DFT-r2SCAN predicts that Hf5AgSn3 (P63/mcm, hexagonal) has an absorption cross section per particle volume (C_abs/V) for a small sphere immersed in water, 400 to 700 nm of 15 μm²/μm³ and an absorption cross section per particle volume (C_abs/V) for a small sphere immersed in water, 700 to 1350 nm of 5.6 μm²/μm³.